Simulation summary

β-LiPb (Pm-3m), r2SCAN structure
functional: r2SCAN + SOC + Boltzmann transport with a constant mean free path
remark: the same calculation in r2SCAN missed its lab check; the lattice has imaginary phonons at 295 K in one or more functionals
single-band carrier concentration at 295 K from the absolute value of the mean R_H: 9.98 ×10²² cm⁻³
Hall mobility per nm of mean free path at 295 K: 0.602 cm2/V·s

hydroxylated α-Al2O3(0001), with 15.3 bridging OH per nm², band of the C-C stretch of CH3 bonded to C (one mode per cell) at the reacting site after the step O-H* + Hf(MeCp)2Me(OMe) → O-Hf(MeCp)2(OMe)* + CH4, 1.4 nm² cell
functional: r2SCAN+rVV10
remark: the product may have lower forms
mean bond distance of the stretching bonds: 1.497 angstrom
longitudinal interatomic force constant (Cartesian IFC) of the bond: 21.7 eV/Å²
contribution of the assigned motion to the band: 21 %

gas-phase reaction Mo(CO)5(SMe2) → Mo(CO)4(SMe2) + CO
functional: a collision-limit estimate on PBE0-D3(BJ)
remark: not checked against measurements
log10 k_∞ (s⁻¹), upper bound, 200 °C: 0.4
log10 k_∞ (s⁻¹), upper bound, 300 °C: 3.5
log10 k_∞ (s⁻¹), upper bound, 400 °C: 5.7

Si(CH3)2(OC(CH3)(CHC(CH3)(O))) adsorbate on the (110) surface of molybdenum
functional: RPBE//rev-vdW-DF2
remark: the same calculation in rev-vdW-DF2 missed its lab check
formation energy relative to CH4(g), H2O(g), SiH4(g) and H2(g): 5.54 eV

bare monoclinic ZrO2(-111), ordered monolayer of the carboxylic acid C7H6O2 (R-COOH → RCOO* + H*, R = phenyl, H* on a surface anion), 2.25 molecules per nm², 1 per cell
functional: r2SCAN+rVV10 on rev-vdW-DF2 geometries
remark: this kind of calculation missed its lab check; such changes were mostly too negative
coating-induced vacuum level shift without band bending: -0.90 eV

the gas-phase dissociative ionization e⁻ + BH3(AsH3) → BH3⁺ + AsH3 + 2 e⁻
functional: PBE0-D3(BJ)//ωB97X-D3(BJ)
remark: not checked against measurements
thermodynamic energy threshold E_thr at 0 K: 12.57 eV

hydrogen interstitial (H_i) in low-density amorphous InGaZnO4, density 5.53 g/cc, one H–Zn bond (1.79 Å) and one H–In bond (2.43 Å), first O neighbour of H at 2.14 Å, defect in the 0 charge state
functional: r2SCAN
remark: a learned potential made the glass
Bader charge of H: -0.12 e

dissociative electron capture by gaseous CF3I to give CF2I + F⁻
functional: ωB97M-V//ωB97X-D3(BJ)
remark: not checked against measurements
thermodynamic energy threshold E_thr at 0 K: 1.84 eV

the aqueous reaction CH3COOH + Si(NH2)4 → Si(NH2)3(OC(O)(CH3)) + NH3, undissociated molecules at 1 mol/L in pure water, no explicit solvent
functional: r2SCAN-D4/SMD//B3LYP-D4
remark: checked against only a few measurements
ΔG_rxn at 25 °C: -39.4 kJ mol⁻¹

amorphous 10:1:1 indium-gallium-zinc oxide, O atom (bonded to 4 In; 2.56 Å from the defect) at an O vacancy (charge +2; the missing O was bonded to 4 In; nearest metals In at 2.2 Å, In at 2.5 Å, In at 2.6 Å, In at 2.6 Å and In at 3.7 Å)
functional: LAK on r2SCAN geometries
remark: such values missed their lab check; a learned potential made the glass
¹⁷O QCC (C_Q): -2.39 MHz

gaseous TaOF2, name: difluorooxotantalum
functional: binary-encounter-Bethe (BEB) theory on Hartree-Fock orbitals with an ωB97M-V threshold
remark: not checked against measurements; Hartree-Fock's electronic state may differ from DFT's
peak total electron-impact ionisation cross-section: 6.91 Å²
incident electron energy at maximum ionization cross section: 104 eV

quartz (silicon dioxide) (P3221), B-for-Si substitution, net magnetization 2 μB (q = +1), 1 μB (q = 0), metastable geometry for q = 0
functional: r2SCAN
remark: the same atoms are lower as another defect; one charge would lose its carrier to a band; such energies were too low in their lab check
vertical emission energy for radiative electron capture at charge state +1: 6.09 eV
E_opt (vertical), hole photoionization to the valence band from charge +1: 0.52 eV

rutile stannic oxide, Pd-for-Sn substitution
functional: DD-RSH-CAM
lowest value of q among the stable charge states: -2 e

S on the Si site at the (011) twin boundary in C54 TiSi2, most stable site, one solute atom per 1.13 nm², with a the shortest axis and c the longest
functional: r2SCAN
shortest S-Ti distance from the solute: 2.46 angstrom
shortest S-Si distance from the solute: 2.60 angstrom
net Bader charge of the S solute: -1.16 e
Voronoi cell volume of the S solute: 14.8 Å³

SiO2/Si(110) structure after nitridation, Si atom (bonded to 3 Si at 2.35 to 2.37 Å; 0.0 Å from the defect's centre; 0.6 Å into the Si from the interface) at a Si dangling bond (backed by three Si, a centre of the Pb family) (charge -1; 0.6 Å into the Si from the interface) in a stack
functional: HSE06 ΔSCF
remark: atoms' shifts narrowly missed their lab check; one small model of the interface; the frozen core made Si's shifts 12% too large in test molecules
silicon 2p core-electron binding energy relative to its average inside the Si with the defect absent: -1.52 eV

bare β-Si3N4(0001), C atom (bonded to 3 H, and to Si of the surface) of intact adsorbed InMe3, coverage 0.67 per nm²
functional: r2SCAN on r2SCAN+rVV10 geometries
remark: the surface is metastable, as it has a lower form; partly dissociated, with a bond stretched by over 18%; at best metastable, as a reacted form is lower
ground-state partial charge on C from Bader analysis: -0.74 e
Bader charge on C in the core-hole state, including the charge of the hole: -1.43 e
increase in the adsorbate's Bader electron population with the core hole (an overestimate of the charge transfer): 0.23

fluorinated β-Ga2O3(010), with 11.6 F per nm², top Ga atom (originally bonded to 3 F and 2 O) carrying 1 acnac (the surface has 1 F fewer; acnac = 4-iminopent-2-en-2-olate), 1.37 nm² cell
functional: r2SCAN+rVV10
remark: the surface is metastable, as it has a lower form
Bader charge q of the gallium atom: 2.05 e
total net charge on the ligands (Bader): -0.44 e
outward atomic displacement of Ga: 0.01 angstrom
shortest bond distance from the Ga atom to the surface: 1.84 angstrom
number of bonds still linking the Ga atom to the surface: 4

indium(III) nitride (P63mc), N-site Se at an IDB* on the (10-10) plane, charge state +1
functional: HSE06 on r2SCAN geometries
remark: not checked against measurements
E_seg at the site nearest the fault plane, negative for binding: 0.032 eV
segregation energy at the lowest-energy site near the fault (negative = bound): -0.057 eV

free-standing monolayer antimonene (buckled honeycomb)
functional: HSE06
calculated energy gap: 1.80 eV

gaseous MoMeF5, name: pentafluoro(methyl)molybdenum
functional: CCSD(T)//ωB97X-D3(BJ)
remark: not checked against measurements
IP_vert: 11.95 eV
IP_ad (cation rearranges during geometry optimization): 8.53 eV
EA (vertical): 3.02 eV
adiabatic electron affinity E_ea: 3.63 eV

free-standing (-111) slab of monoclinic (P21/c) ZrO2 with 6 cation layers, strontium doping in the second cation plane, 1 Sr in place of Zr plus 1 O vacancy per 44 Å², bare surfaces
functional: r2SCAN on r2SCAN+rVV10 geometries
remark: not checked against measurements
energy to dissolve NaCl-structure SrO in the host and precipitate monoclinic ZrO2: 1.168 eV per Sr
dopant-induced shift in the vacuum-level step ΔE_vac (dopant side minus far side): -0.17 eV

zinc-blende Si0.5Ge0.5 (F-43m), Re-for-Si substitution, chemically ordered alloy, total spin moment of 1 μ_B in the 0 charge state and 0 μ_B in the -1 charge state
functional: r2SCAN
offset ΔQ of the potential energy curve minima for charge states 0 and -1: 0.72 amu^½ Å
largest atom displacement on changing charge state, 0/-1: 0.03 angstrom

sphalerite-structure AlN:Er (50 at.% of cations), unstressed, disorder represented by a single Al24Er24N48 quasirandom cell
functional: r2SCAN
remark: not checked against measurements
energy relative to the wurtzite phase: 152.5 meV per formula unit

AlH3(N(CH3)3) adsorbed on Ir(111)
functional: optB88-vdW//rev-vdW-DF2
remark: the same calculation in rev-vdW-DF2 missed its lab check
ΔE_ads (negative for stable adsorption): -4.27 eV
ΔE_f [Al(s), CH4(g), NH3(g), H2(g) reference]: -1.89 eV

clean Ru(0001) surface, TiCl4 adsorbed on a full inhibitor layer of butanethiol (bound by BuSH → C4H9S* + ½ H2; 5.7 per nm²), slab cell with a surface area of 1.57 nm²
functional: transition-state theory on r2SCAN+rVV10
remark: not checked against measurements; with estimated vibrations
Arrhenius desorption activation energy of the intact molecule at 250 °C: 0.54 eV
log10 of the prefactor of molecular desorption in s⁻¹ at 250 °C: 16.2
decadic logarithm of the molecular desorption rate constant in s⁻¹ at 150 °C: 9.7
decadic logarithm of the molecular desorption rate constant in s⁻¹ at 250 °C: 11.0
decadic logarithm of the molecular desorption rate constant in s⁻¹ at 350 °C: 11.8

homogeneous gas reaction in which SiH(CH3)3 and Si2H6 swap ligands to yield SiH2(CH3)2 and CH3SiH2SiH3
functional: ωB97X-D3(BJ)
new Si–H bond length in the first product: 1.49 angstrom
Mayer bond index for the Si-H bond formed in the first product: 0.95
q_Hirshfeld(Si) in product 1: 0.34 e
d(Si–C) of the new bond in the second product: 1.88 angstrom
Mayer bond order of the new Si-C bond in the second product: 1.11
Hirshfeld partial charge on Si at the reaction center of the second product: 0.23 e

Ir(CH2CHCH2)2 adsorbed on IrAl(110) exposing both Al and Ir atoms
functional: RPBE//rev-vdW-DF2
remark: the same calculation in rev-vdW-DF2 missed its lab check; a bond is so stretched that an adsorbate may be little more than its pieces; some starts fell apart, so it may be short-lived
formation energy, ΔE_form, using solid Ir, CH4 gas and H2 gas as references: 7.26 eV

wurtzite GaN with Yb on 16.7% of the cation sites, stress-free, one quasi-random Ga40Yb8N48 cell, uniform polarization reversal through the layered hexagonal structure
functional: HSE06 on r2SCAN+rVV10 geometries
remark: 4f levels left out
calculated energy gap (at the transition state): 2.39 eV

an extra Sb atom in amorphous Al2O3, charge +2, mean over cells' lowest sites
functional: r2SCAN
remark: this method missed its lab check; a learned potential made the glass
first-neighbour distance of the Sb atom: 2.03 angstrom

gaseous GeHMe3⁺, doublet, cation of: trimethylgermane
functional: ωB97X-D3(BJ)
Ge–H distance (center to ligand): 1.531 angstrom
shortest center-to-ligand Ge-C distance: 1.916 angstrom
longest center-to-ligand Ge–C distance: 2.335 angstrom
minimum C-Ge-C angle: 99 degrees
largest ∠C–Ge–C: 120 degrees
smallest ∠(C–Ge–H): 94 degrees

rutile MgF2 (P42/mnm), interstitial Si
functional: r2SCAN
remark: the guest may have taken a host atom's site
Bader charge on Si for defect charge state q = +2: 1.88 e

interstitial N at the Si-terminated CoSi2(111)/Ti(0001) coincidence interface, most favorable interstitial site, one solute per 0.86 nm² of interface, 7:12 coincidence of surface cells, twist angle 10.9°, in-plane strains of -2.2% and -2.2% in Ti
functional: r2SCAN
remark: not checked against measurements; an idealized interface, with no sites tried inside the Ti; the partner has distorted; the host has moments that may be an artifact; the interface was relaxed in a higher electronic state
ΔE_seg (bulk interstitial reference in CoSi2, negative = segregation favored): -5.75 eV